{"compound": "Y3Ag2Al7", "space_group": "C2/m, No. 12", "method": "GAM", "density of states within about 0.4 eV of the Fermi level [states/eV per atom]": 0.369}
{"compound": "elpasolite Cs2NaLaCl6", "space_group": "Fm-3m", "system": "Br substituting for Cl, 1 in 18", "method": "r2SCAN", "lattice constant a [Å]": 11.02, "mean distance from the doped site to its 2 nearest neighbours [Å]": 2.883, "change in volume per atom [%]": 0.964}
{"compound": "Sc2InGaN4", "space_group": "R3m, No. 160", "system": "neutral gallium vacancy, 32 atoms/cell", "method": "r2SCAN", "remark": "doubtful: the moment doesn't fit the electron count, so bands are partly filled on this k-mesh", "computed widest gap near the Fermi level [eV]": 0.720, "computed gap between filled and empty levels [eV]": 0.000}
{"compound": "MnZrO3", "space_group": "R3c, No. 161", "system": "neutral manganese vacancy, 40 atoms/cell", "method": "r2SCAN", "mean outward shift of the defect site's first shell of neighbours [Å]": 0.187, "largest shift of a host atom [Å]": 0.285}
{"compound": "Ti5ZnSb2", "space_group": "I4/mcm", "system": "(101) surface, 11.4 Å film", "method": "PET-OMAD-S (machine-learned potential)", "surface energy [J/m²]": 1.63}
{"compound": "Hf4Ru3Ir", "space_group": "I4/mmm, No. 139", "method": "optB88-vdW", "computed band gap [eV]": 0.00}
{"compound": "La2Cu2Ga", "space_group": "C2/m, No. 12", "system": "neutral gallium-on-copper antisite, 35 atoms/cell", "method": "PBEsol", "remark": "doubtful: it relaxed to a cell whose proportions differ from the given one's by over 8%", "density of states within about 0.4 eV of the Fermi level [states/eV per atom]": 0.874}
{"compound": "Cd5Se3Te2", "space_group": "I-4m2, No. 119", "method": "HSE06", "lattice constant a [Å]": 4.471, "lattice constant c [Å]": 31.45, "density [g/cm³]": 5.569, "mean distance to the nearest neighbour [Å]": 2.708, "shortest distance between two atoms [Å]": 2.678}
{"compound": "Hf4SSe6Te", "space_group": "P3m1", "system": "I substituting for Se (site 6 of 6), 1 in 24", "method": "HSE06+D3(BJ)", "remark": "doubtful: it includes the strain energy of another functional's geometry", "substitution energy [eV]": 0.61}
{"compound": "Ca2AlGeP", "space_group": "P21/m, No. 11", "system": "neutral aluminum vacancy, 30 atoms/cell", "method": "HSE03", "computed widest gap near the Fermi level [eV]": 0.356, "computed gap between filled and empty levels [eV]": 0.000}
{"compound": "Nb4AuZnC2", "space_group": "P-6m2", "system": "neutral Nb vacancy (site 2 of 2), 32-atom cell", "method": "r2SCAN", "mean outward shift of the defect site's first shell of neighbours [Å]": 0.079, "largest shift of a host atom [Å]": 0.122}
{"compound": "palmierite-type Sr3V2O8", "system": "tin atom occupying a vanadium lattice site, 25% Sn doping", "method": "r2SCAN", "net spin moment of the cell [μB]": 1}